Task: estimate the PET-OMat-S (machine-learned potential) result for orthorhombic Mg6AgSb (Amm2, No. 38).
Answer: average volume per atom 22.3 Å^3/atom

Q: What does r2SCAN+rVV10 give for rhombohedral SbNbN2Cl2 (R3m, No. 160)?
A: The average volume per atom is 17.6 Å^3/atom.

Q: What does MACE-MPA-0 (machine-learned potential) give for tetragonal PbSb (I-4m2, No. 119)?
A: The average volume per atom is 31.3 Å^3/atom.

Task: estimate the r2SCAN meta-GGA result for orthorhombic CuTlSSe (Pmm2, No. 25).
Answer: average volume per atom 24.0 Å^3/atom